compound  case  method  height of Ir above the clean surface's top atoms [Å]  displacement of Ir from the lattice site [Å]  distance from Ir to the nearest Ni [Å]  distance from Ir to the nearest Si [Å]  Bader charge of Ir [e]  largest displacement of a host atom [Å]
Ir replacing one Si atom at a depth of 3.5 Å in Ni-terminated δ-Ni2Si(100)  b < a < c setting  rev-vdW-DF2  -3.76  0.27  2.42  2.57  -0.52  0.35